{"compound": "amorphous SiO2 surface at a coverage of 4.1 OH per nm²", "system": "surface O atom (bonded to Si, and to Si of the adsorbate; 0.3 Å below the adsorbate-free surface's top heavy atom; one of 2 alike) beside the adsorbed product of the step O-H* + O-SiH2I* → (O)2SiH2* + HI (earlier: SiH2I2 binds at O-H and loses I as HI), θ = 0.69 nm⁻²", "method": "PBEsol ΔSCF on r²SCAN+rVV10 geometries", "remark": "its lab check passed, but had no case like this; one small patch, and a learned potential made the glass; the surface is metastable, as it has a lower form; the product may have lower forms", "core-level O 1s binding energy (from the vacuum level of the adsorbate-free surface, calibrated to one measured line) [eV]": 538.34, "core-level O 1s binding-energy shift (relative to the substrate's own line) [eV]": 0.18}
{"compound": "clean monoclinic HfO2(-111) surface", "system": "surface O atom (bonded to 2 Hf, and to Si of the adsorbate; 0.1 Å above the adsorbate-free surface's top heavy atom) beside reacted trisilylamine (split into SiH3 (on O) and H6NSi2 (on Hf)), θ = 0.76 nm⁻²", "method": "PBEsol ΔSCF on r²SCAN+rVV10 geometries", "remark": "its lab check passed, but had no case like this; other products may be lower", "core-level O 1s binding energy (from the vacuum level of the adsorbate-free surface, calibrated to one measured line) [eV]": 536.68, "core-level O 1s binding-energy shift (relative to the substrate's own line) [eV]": 1.03}
{"compound": "(0001)-oriented α-Al2O3 with its surface hydroxylated to 15.3 bridging OH per nm²", "system": "surface O atom (bonded to H and Al, and to Si of the adsorbate; donating an H bond to O; 0.3 Å above the adsorbate-free surface's top heavy atom) beside intact adsorbed SiF4, θ = 0.73 nm⁻²", "method": "PBEsol ΔSCF on r²SCAN+rVV10 geometries", "remark": "its lab check passed, but had no case like this; a bond of the surface opens", "core-level O 1s binding energy (from the vacuum level of the adsorbate-free surface, calibrated to one measured line) [eV]": 537.13, "core-level O 1s binding-energy shift (relative to the substrate's own line) [eV]": 2.79}